Calculated properties

r²SCAN+rVV10 run on clean C54-TiSi₂(001) slab, B atom (bonded to 3 F, and to Si of the surface) of intact adsorbed BF3, surface coverage 0.64 nm⁻² (remark: the thin slab distorts; the surface is metastable, as it has a lower form) finished: length of the shortest boron–fluorine bond = 1.35 Å, longest B-F bond distance = 1.49 Å, interatomic distance of the B-Si bond (adsorbate to substrate) = 2.06 Å, vertical position with respect to the top non-H surface atom prior to adsorption = 1.9 Å